ordered InSb₀.₆As₀.₄ (No. 5) / PBEsol / volume: 31.9 Å³/atom
LaY3O (P4/mmm) / HSE06 (remark: doubtful: the cell and its end members may not have kept one structure) / energy of mixing from La4O and Y4O in the Pm-3m structure: -51.46 meV/atom
CsLiTeCl₆ (No. 149), pressure: 2 GPa / HSE06 / calculated smallest direct gap: 3.858 eV
AlTaO₄ (No. 216) / r2SCAN / formation energy: -3.07 eV/atom
PtS (P42/mmc), +0.75% shear strain between [110] and [001] / revPBE0 / calculated band gap: 2.39 eV [experiment: unstrained PtS (P42/mmc): band gap 0.64 eV (thermal gap)]
ThN (No. 225), using the ScN cell parameters / TASK / density of states within about 0.2 eV of the Fermi level: 0.341 states/eV per atom / mean Fermi velocity: 10.81 10⁵ m/s
Li₂ZrGeN₂O₂ (No. 25) / r2SCAN / volume: 10.1 Å³/atom
Cu₄Ge₂SeSTe₄ (No. 8) / PET-OMAD-S (machine-learned potential) / formation energy: -0.11 eV/atom
Nb₃TiCN₂ (No. 44) / r2SCAN / formation energy: -1.06 eV/atom
FePd₂Rh (No. 119), pressure: 4 GPa / WC / magnetic moment: 0.95 μB/atom
HfTiTe4 (P2/m) / HISS+SOC / calculated band gap: 0.00 eV
Mg₅ZnTe₆ (No. 162), [0001] axis strained uniaxially by +1% / HSE06 (remark: without LO-TO splitting) / highest zone-center phonon: 291 cm-1